Crystal & Symmetry & Case & Theory & Incompressibility [GPa] & measured \\
\hline
CuAlSi2N4 & I-4 & - & PET-OMAD-S+D3(BJ) (machine-learned potential) & 235 & - \\
barium metatitanate (BaTiO3) & Pm-3m & in the BaSnO3 lattice & PET-OMat-S (machine-learned potential) & 93 & unstrained BaTiO3 (cubic perovskite, Pm-3m): bulk modulus 200 GPa \\
Lu2ScZn9 & P-3m1 & - & RPBE & 75 & - \\
Ba2TiNbO6 & P4/mmm & - & MACE-MPA-0 (machine-learned potential) & 158 & - \\
Mn2Fe2N & Cmmm & - & PET-OMat-S (machine-learned potential) & 178 & - \\
lithium aluminum disulfide (LiAlS2) & P3m1 & - & PET-OMat-S (machine-learned potential) & 41 & - \\
TaNb3As2P2 & Cm & - & MACE-MPA-0 (machine-learned potential) & 197 & - \\
AgInAsCl & R3m & - & MACE-MPA-0 (machine-learned potential) & 36 & - \\